Computed values

Q: What does HSE06 ΔSCF on r2SCAN geometries give for a Zn atom (neighbours O at 1.95 and 2.02 Å; H at 1.75 Å; nearest metal In at 2.54 Å; 1.55 Å from the defect) at an O vacancy holding one H (charge -1; as H on metal; the missing O was bonded to 2 In, 1 Ga and 1 Zn; nearest metals Zn at 1.6 Å, In at 2.0 Å, In at 2.7 Å, Ga at 3.3 Å and Zn at 3.4 Å) in low-density a-InGaZnO<sub>4</sub> model with ρ = 5.53 g·cm⁻³ (remark: not checked against measurements; a learned potential made the glass; metals trap two of the electrons, and in HSE06 such forms are almost never as stable as charge +1; includes a lasting rearrangement of the glass; without the cell's charged background, about 0.2 eV higher per unit of positive charge)?
A: The Zn 2p core-level binding energy shift relative to the Zn average in the defect-free film is 0.20 eV.